DFT results

At the the study of adsorption in HSE06 (starting from r²SCAN's structures) level, the (101̄2) LiBaP surface (P6₃/mmc) (slab: large) shows an adsorption energy of CO by HSE06 of -0.70 eV. At the the study of adsorption in HSE06 (starting from r²SCAN+rVV10's structures) level, the (010) Re₂TcI₉ surface (P2₁/m) (slab: large) shows an adsorption energy of CO by HSE06 of -0.42 eV. According to the study of adsorption in HSE06 (starting from r²SCAN's structures), the (100) CuGaSiSe₄ surface (I4̄) (slab: large) has an adsorption energy of CO by HSE06 of -0.59 eV. According to the study of adsorption in HSE06 (starting from r²SCAN's structures), the (010) AgCuSiS₃ surface (Cc) (slab: large) has an adsorption energy of CO by HSE06 of -0.33 eV. At the the study of adsorption in HSE06 (starting from r²SCAN+rVV10's structures) level, the (121) Na₂ZrSnS₄ surface (P2/c) (slab: large) shows an adsorption energy of CO by HSE06 of -0.45 eV. According to the study of adsorption in HSE06 (starting from r²SCAN's structures), the (0001) Ag₂MnTeO₆ surface (P3̄1c) (slab: large) has an adsorption energy of CO by HSE06 of -0.73 eV. According to the study of adsorption in HSE06 (starting from r²SCAN+rVV10's structures), the (010) NiPtSiP₂Se surface (Pca2₁) (slab: large) has an adsorption energy of CO by HSE06 of -1.27 eV. At the the study of adsorption in HSE06 (starting from r²SCAN's structures) level, the (110) surface of ZnAlCrS4 (Imma) (slab: large) shows an adsorption energy of CO by HSE06 of -0.67 eV. According to the study of adsorption in HSE06 (starting from r²SCAN's structures), the (11-24) surface of NaCuTe (P63/mmc) has an adsorption energy of CO by HSE06 of -0.55 eV. At the the study of adsorption in HSE06 (starting from r²SCAN+rVV10's structures) level, the (010) Cd₃TeS₂ surface (Fdd2) shows an adsorption energy of CO by HSE06 of -0.14 eV. According to the study of adsorption in HSE06 (starting from r²SCAN+rVV10's structures), the (110) surface of ScSbSe3 (C2/c) (slab: large) has an adsorption energy of CO by HSE06 of -0.39 eV. According to the study of adsorption in HSE06 (starting from r²SCAN's structures), the (101) CuZn₄AlS₆ surface (C2) (slab: large) has an adsorption energy of CO by HSE06 of -0.64 eV. At the the study of adsorption in HSE06 (starting from r²SCAN's structures) level, the (100) AgBi₅Nb₄O₁₈ surface (Pmc2₁) (slab: large) shows an adsorption energy of CO by HSE06 of -0.88 eV. At the the study of adsorption in HSE06 (starting from r²SCAN's structures) level, the (100) PdSe surface (P4₂/mbc) shows an adsorption energy of CO by HSE06 of -0.99 eV. According to the study of adsorption in HSE06 (starting from r²SCAN+rVV10's structures), the (110) BeSnP₂ surface (P4̄m2) has an adsorption energy of CO by HSE06 of -0.47 eV. According to the study of adsorption in HSE06 (starting from r²SCAN+rVV10's structures), the (010) Nb₆I₁₃F surface (C222₁) has an adsorption energy of CO by HSE06 of -0.68 eV. At the the study of adsorption in HSE06 (starting from r²SCAN+rVV10's structures) level, the (100) SnO₂ surface (Pbcn) shows an adsorption energy of CO by HSE06 of -0.45 eV. According to the study of adsorption in HSE06 (starting from r²SCAN+rVV10's structures), the (210) sphalerite ZnTe surface (slab: large) has an adsorption energy of CO by HSE06 of -0.18 eV. At the the study of adsorption in HSE06 (starting from r²SCAN's structures) level, the (10-1) surface of Co4Sc3Cr2V3O16 (P2) (slab: large) (remark: on one of two sides that nearly tie) shows an adsorption energy of CO by HSE06 of -0.99 eV. According to the study of adsorption in HSE06 (starting from r²SCAN's structures), the (100) LiMg₄RhF₁₂ surface (I4₁md) has an adsorption energy of CO by HSE06 of -2.30 eV. According to the study of adsorption in HSE06 (starting from r²SCAN's structures), the (110) KNb₈O₁₄ surface (Pbam) has an adsorption energy of CO by HSE06 of -0.90 eV. At the the study of adsorption in HSE06 (starting from r²SCAN+rVV10's structures) level, the (110) surface of AgZn3Pd(PO4)3 (C2/c) (slab: large) shows an adsorption energy of CO by HSE06 of -0.81 eV. According to the study of adsorption in HSE06 (starting from r²SCAN's structures), the (110) surface of CoScCrO4 (Imma) (slab: large) has an adsorption energy of CO by HSE06 of -0.61 eV. According to the study of adsorption in HSE06 (starting from r²SCAN+rVV10's structures), the (101̄) K₂ZrSnTe₄ surface (P2/c) (slab: large) has an adsorption energy of CO by HSE06 of -0.64 eV. According to the study of adsorption in HSE06 (starting from r²SCAN+rVV10's structures), the (110) CdCoS₂ surface (I4̄2d) has an adsorption energy of CO by HSE06 of -0.69 eV. According to the study of adsorption in HSE06 (starting from r²SCAN+rVV10's structures), the (011) AgInHfS₄ surface (Imma) (slab: large) has an adsorption energy of CO by HSE06 of -1.10 eV. At the the study of adsorption in HSE06 (starting from r²SCAN's structures) level, the (001) K2NiF4-type Sr₂TiO₄ surface shows an adsorption energy of CO by HSE06 of -0.36 eV. At the the study of adsorption in HSE06 (starting from r²SCAN's structures) level, the (100) sulvanite-type Cu₃TaS₄ surface (slab: large) shows an adsorption energy of CO by HSE06 of -1.33 eV. At the the study of adsorption in HSE06 (starting from r²SCAN's structures) level, the (001) Ca₂Fe₂N₃ surface (C2/m) shows an adsorption energy of CO by HSE06 of -1.68 eV. According to the study of adsorption in HSE06 (starting from r²SCAN's structures), the (001) Na₃CuNb₂Sb₂O₁₂ surface (P1̄) has an adsorption energy of CO by HSE06 of -0.96 eV, an adsorption energy of H2O by HSE06 of -0.38 eV and an adsorption energy of CO less that of H2O by HSE06 of -0.58 eV. According to the study of adsorption in HSE06 (starting from r²SCAN's structures), the (101̄) TlSc₃S₅ surface (P2₁/m) has an adsorption energy of CO by HSE06 of -0.42 eV. According to the study of adsorption in HSE06 (starting from r²SCAN+rVV10's structures), the (110) SrCuSbSeS₂ surface (Pmn2₁) (slab: large) has an adsorption energy of CO by HSE06 of -0.55 eV.